Computed values

O6SnTi2 in P-31m by SevenNet-0 (machine-learned potential) (remark: without LO-TO splitting) -> highest zone-center phonon frequency 693 cm-1
Fe5Ti4Zr in P4/mmm by EAM (force field) -> bulk modulus 140 GPa
InBiS in C2/m, sheet, 5 layers by rVV10 -> computed band gap 0.3 eV
Mo4Rh5Zn in P4/mmm by PET-MAD-S 1.6 (machine-learned potential) -> bulk modulus 220 GPa
As2Cs3Cu2Rb in Pm, Ba(Rb) center, sublattice concentration 1/4 by mTASK (remark: doubtful) -> net spin moment of the cell 1 μB
antifluorite Mg2Ge in Fm-3m by PBE0 -> computed widest gap near the Fermi level 1.151 eV, computed gap between filled and empty levels 1.151 eV; vs lab value: band gap = 0.54 eV (antifluorite, 298 K)
Al3Au2Hf2IrZr in Amm2, neutral Hf(Al) center (site 2 of 2), supercell of 36 atoms by r2SCAN+SOC -> density of states within about 0.4 eV of the Fermi level 0.448 states/eV per atom
Al3Sb3Ti10 in P-62m, neutral Ar(i) center, supercell size: 32 atoms, reference: pure elements by r2SCAN+SOC -> formation energy 4.3 eV
ScRhPtIn in I-4m2, (100) surface, 6.4 Å film by r²SCAN -> surface energy 1.6 J/m2
AlGa6La in P4/mmm by optPBE-vdW -> density of states within about 0.4 eV of the Fermi level 0.353 states/eV per atom
YMnPt6 in P4/mmm, Zn substituting for Pt (next to 4 Mn and 8 Pt), 1 in 24 by PBEsol+DMFT -> largest lasting moment of a d shell in the paramagnet 4.054 μB, largest instantaneous moment of a d shell 4.144 μB
PtGe2 in Fm-3m by MACE-MPA-0 (machine-learned potential) -> formation energy -0.3 eV/atom
Heusler Co2GaMn by vdW-DF-cx -> density of states within about 0.2 eV of the Fermi level 0.551 states/eV per atom, mean Fermi velocity 1.887 10⁵ m/s, spin polarisation near the Fermi level 77.97 %, largest spin moment on one atom 2.556 μB; vs lab value: ordered moment = 3 μB (L21, for Mn)
BaS2Sr2Te in Cc by GAM -> formation energy -1.6 eV/atom
CaN6 in Fddd by WC -> formation energy -0.3 eV/atom; vs lab value: formation enthalpy = 14.6 kJ/mol
AlCu4 in C2/m by r²SCAN -> volume 12 Å³/atom
Al5Mo in P6322, Ge(Al) center (site 2 of 3), sublattice concentration 1/30 by LDA -> density of states within about 0.4 eV of the Fermi level 0.207 states/eV per atom
AsGa6N5 in Cm by HSE -> density of states within about 0.4 eV of the Fermi level 0.024 states/eV per atom
KNbO9Rb2Ta2 in P3m1 by r²SCAN -> elastic Debye temperature 311.7 K
As2CaCo2(101) surface in I4/mmm, t_film = 11.0 Å by GGA-PBEsol -> surface energy 1.2 J/m2
InMo3S3(0001) surface in P63/m, t_film = 8.8 Å by LDA -> work function 4.8 eV
Fe2Ir3Zn in P4/mmm by PET-OMat-S (machine-learned potential) -> formation energy -0.1 eV/atom
CaFO in C2/m, P(O) center, sublattice concentration 1/8 by HSE -> computed widest gap near the Fermi level 2.015 eV, computed gap between filled and empty levels 1.551 eV, net spin moment of the cell 1 μB, largest spin moment on one atom 0.150 μB
cubic Laves phase Al2La in Fd-3m, neutral N(i) center, Al-rich limit, 24-atom supercell by r²SCAN (remark: doubtful) -> formation energy -1.0 eV
CaCo2GeSi in I4mm, Sn(Si) center, sublattice concentration 1/5 by HSE -> density of states within about 0.4 eV of the Fermi level 0.250 states/eV per atom
AuTeSe in P2/c, neutral Au vacancy (4-fold site), 24-atom cell by HSE -> density of states within about 0.4 eV of the Fermi level 0.323 states/eV per atom
Br6Cs2Mn in Fm-3m by BLYP -> net magnetic moment 0.3 μB/atom
Cl6LiNa2Tl in R3, neutral Na(Tl) center, supercell of 40 atoms by optB88-vdW -> net spin moment of the cell 1.998 μB, largest spin moment on one atom 0.381 μB
Ba3MgO in Pm-3m, Li(Mg) center, sublattice concentration 1/8 by vdW-DF3-opt1 (remark: doubtful: it includes the strain energy of another functional's geometry) -> substitution energy 0.3 eV
B2Ba2ClO6Y in P21/m by r²SCAN -> lattice constant a 6.436 Å, lattice constant b 5.309 Å, lattice constant c 11.31 Å
BaMgPdSr in R3m by r2SCAN+SOC -> volume 39 Å³/atom
24R-CSi, Pd(Si) center (site 6 of 8), Pd doping level: 12.5% by GGA-PBEsol -> computed gap between filled and empty levels 0.000 eV